| Formula | Symmetry | Case | Theory | Result |
|---|---|---|---|---|
| TiMnTe4 | P-3m1 | Sn substituting for Ti, 1 in 4 | r2SCAN+rVV10 | cell length a 3.951 angstrom; c 12.33 angstrom; average bond length at the dopant site (6 nearest neighbors) 2.924 angstrom; lattice volume change on a per-atom basis 2.522 % |
| Al1 In5 P1 Sb5 | P1, #1 | - | PBEsol | cell length a 4.502 angstrom; lattice constant b 8.993 angstrom; c 10.01 angstrom |
| Fe2 Ni1 | Pnma, #62 | - | r2SCAN | cell length a 5.131 angstrom; lattice constant b 3.491 angstrom; c 7.664 angstrom; ρ_calc 8.245 g/cm^3; average nearest-neighbor distance 2.464 angstrom; shortest interatomic distance 2.459 angstrom |
| Al1 As2 Ga1 | P1, #1 | - | r2SCAN | cell length a 4.014 angstrom; lattice constant b 6.945 angstrom; c 10.61 angstrom |
| Ge4 Ir1 | P3_121, #152 | tin on the iridium site, sublattice concentration 1/6 | r2SCAN | cell length a 6.304 angstrom; c 7.924 angstrom; average bond length at the dopant site (8 nearest neighbors) 2.866 angstrom; lattice volume change on a per-atom basis 3.633 % |
| Ge2 Sn1 Te3 | Cm, #8 | gallium on the germanium site (site 4 of 4), sublattice concentration 1/12 | r2SCAN | cell length a 7.840 angstrom; lattice constant b 4.268 angstrom; c 21.11 angstrom; average bond length at the dopant site (6 nearest neighbors) 3.076 angstrom; lattice volume change on a per-atom basis -1.324 % |
| Cd7 S8 Zn1 | Imm2, #44 | - | r2SCAN | cell length a 7.722 angstrom; lattice constant b 10.75 angstrom; c 7.740 angstrom |
| Rb2MgFeH6 | P-3m1 | - | HSE06 | cell length a 6.015 angstrom; c 4.784 angstrom |